hexagonal Rh₂Al₅ [P6₃/mmc, no. 194], Pd incorporated on the Al sublattice (Pd_Al) (next to 8 Al and 4 Rh), site fraction 1/20 / r2SCAN meta-GGA / DOS within ~0.4 eV of E_F: 0.296 states/eV per atom
Ca2Pt4Zn3Sn [P-4m2], neutral Ca vacancy, 30-atom cell / HSE06 hybrid DFT / DOS within ~0.4 eV of E_F: 0.296 states/eV per atom